DFT results

r2SCAN+rVV10 gives Ga2SSeTe (Cc, #9) a constant-volume specific heat capacity at 298 K of 0.307 J/g·K.